Simulation summary

Compound, Space group, System, Theory, Minimum optical phonon frequency ω_min at the Γ point (imaginary modes negative) [cm-1]
tetragonal Hf2ZrInC, P4/mmm, fixed Hf2TiInC cell, PET-OMat-S (machine-learned potential), 128.8
trigonal CdTiSeO6, P312, -, MACE-MPA-0 (machine-learned potential), 105.2